DFT results

crystal & case & theory & remark & result \\
\hline
α-cristobalite SiO2(101) with 4.9 single silanols per nm² & reaction O-H* + SiHCl3 → O-SiCl3* + H2 (first ligand exchange), 1.63 nm² cell & rev-vdW-DF2//r2SCAN+rVV10 & r2SCAN+rVV10 missed its lab check on barriers & activation energy from the adsorbed state 1.45 eV; transition-state energy relative to the separated reactants 1.04 eV; back-reaction barrier from the surface-bound products 2.26 eV; effective barrier with desorption included (largest climb from any state to a later one along the reaction path) 1.45 eV \\
otherwise hydrogen-terminated Si(001) 2x1 surface with non-rebonded SB-type steps & reaction AsH3(g) → AsH2* + H* (dissociative adsorption) at two neighbouring atoms of a step's edge (bare Si and bare Si), 4.73 nm² supercell & rev-vdW-DF2//r2SCAN+rVV10 & r2SCAN+rVV10 missed its lab check on barriers; a spin crossing wasn't calculated & activation energy from the adsorbed state 0.06 eV; transition-state energy relative to the separated reactants -0.64 eV; barrier for the reverse reaction 1.92 eV \\
amorphous Ta3N5 & reaction Ta-N + H2O → Ta-OH + H-N of one molecule with one Ta-N bond, at one 2.06 Å bond picked for a low transition state, with the attacked Ta bonded to 6 N, and the leaving N to 3 Ta at angles of 103° and 119° to the bond & r2SCAN+rVV10 & barely checked against measurements; a learned potential made the glass; other bonds change too; probably about 0.2 eV too low, to judge by coupled cluster on molecules; the search is unsure in glasses with a metal; includes the molecule's move from another atom, where it may react more easily; the attacked bond doesn't fully break & E$_{a}$ (from the molecule's lowest state next to the bond) 0.35 eV \\
clean W(110) & reaction SiMe3(NEt2) → SiMe3* + NEt2* (SiMe3(NEt2) = (diethylamino)trimethylsilane), surface cell area 1.13 nm² & r2SCAN+rVV10 & this method missed its lab check on barriers & activation barrier from the adsorbed state 0.65 eV; transition-state energy relative to the separated reactants -0.53 eV \\
fluorinated bixbyite In$_{2}$O$_{3}$(111) with 3.4 F/nm² & ligand transfer F* + Al(CH3)3 → CH3* + AlF(CH3)2, which hands CH3 to a top In atom (originally bonded to 3 O and 3 F), 1.78 nm² supercell & rev-vdW-DF2//r2SCAN+rVV10 & r2SCAN+rVV10 missed its lab check on barriers; a higher saddle may lie on the way & activation energy from the adsorbed state 0.98 eV; transition-state energy relative to the separated reactants -0.36 eV; energy barrier of the back reaction from the adsorbed products 1.92 eV; overall activation energy with desorption included, taken as the largest climb from any state to a later one 2.07 eV \\
clean (100) surface of TiN & reaction [C5HF6O2]* + MoCl5 → Cl* + [C5HF6O2]MoCl4* at a full inhibitor layer of hexafluoroacetylacetone (enol) (bound by Hhfac → C5HO2F6* + ½ H2; 2.8 per nm²), surface cell area 1.78 nm² & r2SCAN+rVV10 & not checked against measurements; from a constrained structure, not a true saddle; the adsorbed precursor is ionized, so this holds only at about one per cell & activation barrier from the adsorbed state 3.14 eV \\
α-phase Al$_{2}$O$_{3}$(0001) surface after hydroxylation, with an areal density of bridging OH of 15.3 nm⁻² & reaction O-H* + O-HfCl3* → (O)2HfCl2* + HCl (later ligand exchange; following O-H* + HfCl4 → O-HfCl3* + HCl; the grafted Hf is bonded to one O and two OH of the surface), 1.37 nm² supercell & rev-vdW-DF2//r2SCAN+rVV10 & r2SCAN+rVV10 missed its lab check on barriers; a lower path may exist & activation barrier 1.68 eV; reverse barrier height with respect to an intermediate 0.79 eV; overall reaction barrier, maximum energy rise from any state to a subsequent state, including product desorption 2.01 eV \\
amorphous TiO2 with 4.1 OH per nm² & reaction Ru(acac)3 → Ru(acac)2* + acac* (Ru(acac)3 = tris(acetylacetonato)ruthenium), 1.46 nm² cell & rev-vdW-DF2//r2SCAN+rVV10 & r2SCAN+rVV10 missed its lab check on barriers; a lower, reacted state exists; one patch of a glass that a learned potential made & activation barrier from the adsorbed state 1.47 eV \\
a-HfO$_{2}$ with a surface OH coverage of 6.7 per nm² & reaction O-H* + Hf(OtBu)4 → O-Hf(OtBu)3* + tBuOH (Hf(OtBu)4 = tetrakis(tert-butoxo)hafnium) at a full inhibitor layer of aniline (bound by aniline + OH* → C6H6N* + H2O; 4.2 per nm²), less one molecule per cell,, surface cell area 1.19 nm² & rev-vdW-DF2//r2SCAN+rVV10 & not checked against measurements; a surface atom is drawn up, over an unknown barrier; an unconfirmed saddle; crowded by its periodic images; one patch of a glass that a learned potential made & activation barrier from the adsorbed state 1.54 eV \\
bare Cu(111) & reaction [C6H4S]H* + RuO4 → [C6H4S]ORuO2(OH)* at a full inhibitor layer of benzenethiol (bound by PhSH → C6H5S* + ½ H2; 5.4 per nm²), 1.48 nm² cell & r2SCAN+rVV10 & not checked against measurements; the adsorbed precursor is ionized, so this holds only at about one per cell & activation barrier from the adsorbed state 1.01 eV \\
bare Co(0001) & reaction [C2H3O2]* + MoCl5 → Cl* + [C2H3O2]MoCl4* at a full inhibitor layer of acetic acid (bound by AcOH → C2H3O2* + ½ H2; 6.8 per nm²), 1.47 nm² cell & optB88-vdW//r2SCAN+rVV10 & not checked against measurements; an unconfirmed saddle; the adsorbed precursor is ionized, so this holds only at about one per cell & activation barrier from the adsorbed state 1.84 eV \\
bare cubic TaN(100), distorted & reaction H2 → H* + H* (on the surface's metal atoms), surface cell area 1.54 nm² & rev-vdW-DF2//r2SCAN+rVV10 & r2SCAN+rVV10 missed its lab check on barriers; a structure isn't fully relaxed; its electronic state is in doubt; the ideal slab's distortion is peculiar to this cell & activation barrier from the adsorbed state 0.38 eV; transition-state energy relative to the separated reactants 0.30 eV \\
clean Ru(0001) & reaction Ru(EtCp)2 → C14H17Ru* + H* (dissociative adsorption), 1.01 nm² supercell & rev-vdW-DF2//r2SCAN+rVV10 & r2SCAN+rVV10 missed its lab check on barriers; crowded by its periodic images & activation energy from the adsorbed state 0.89 eV; transition-state energy relative to the separated reactants -0.49 eV; barrier for the reverse reaction 0.73 eV; overall energy barrier (largest rise from any state to a later one) 0.89 eV \\
a-Si$_{3}$N$_{4}$ with an areal density of 4.3 per nm² for NH$_{2}$ and 4.3 per nm² for NH & reaction N-H* + AlMe2(OiPr) → N-AlMe(OiPr)* + CH4 (AlMe2(OiPr) = isopropoxodimethylaluminium), surface cell area 1.16 nm² & r2SCAN+rVV10 & this method missed its lab check on barriers; its edge-sharing tetrahedra may be unusually reactive; one patch of a glass that a learned potential made; the slab has a lower form & activation barrier from the adsorbed state 1.26 eV; transition-state energy relative to the separated reactants -0.72 eV \\
bare Mo(110) & reaction HfCl4 → HfCl3* + Cl*, 1.12 nm² cell & optB88-vdW//r2SCAN+rVV10 & r2SCAN+rVV10 missed its lab check on barriers; an unconfirmed saddle & activation barrier from the adsorbed state 0.06 eV; transition-state energy relative to the separated reactants -2.76 eV \\
H-terminated InP(001)-(2×2) & reaction AsH3(g) + H* → AsH2* + H2(g) (exchange with a surface group; the molecule's H atom bonds to the surface group's H atom, and the rest of the molecule stays on the surface) at a surface P atom, 1 H atom per dimer, A$_{cell}$ = 1.39 nm² & RPBE//r2SCAN+rVV10 & not checked against measurements & activation energy from the adsorbed state 1.38 eV; transition-state energy relative to the separated reactants 1.52 eV; reverse barrier height with respect to the products in their adsorbed state 0.93 eV; overall reaction barrier, maximum energy rise from any state to a subsequent state, including product desorption 1.52 eV \\